Simulation summary

## baryte (barium sulfate)
DFT (PBEsol) results
total magnetic moment per atom: 0.00 μB/atom

## Cu6 Na1 O8 in #225
r2SCAN meta-GGA results
total magnetic moment per atom: 0.20 μB/atom

## cuprite copper(I) oxide
HSE06 hybrid DFT results
total magnetic moment per atom: 0.00 μB/atom

## Li8 Na1 Sb3 in #164
optB86b-vdW results
total magnetic moment per atom: 0.00 μB/atom

## CsRh10Al8Te2 in P4/mmm
DFT (PBEsol) results
total magnetic moment per atom: 0.00 μB/atom

## Al3 W1 in #5
r2SCAN meta-GGA results
total magnetic moment per atom: 0.00 μB/atom

## BaBi2O4 in C2/m
r²SCAN+rVV10 results
total magnetic moment per atom: 0.00 μB/atom

## Ru4Pt3 in Pnma
r2SCAN meta-GGA results
total magnetic moment per atom: 0.00 μB/atom

## Na2 O4 Sr1 in #12
HSE06 hybrid DFT results
total magnetic moment per atom: 0.00 μB/atom

## calcium pyroarsenate in #15
r2SCAN meta-GGA results
total magnetic moment per atom: 0.00 μB/atom

## VW6MnZn8Al16 in P2/m
r²SCAN+rVV10 results
remark: the magnetic order is undecided
total magnetic moment per atom: 0.08 μB/atom

## Mo2 O36 Ru1 Sb1 Sc17 in #1
r2SCAN meta-GGA results
total magnetic moment per atom: 0.00 μB/atom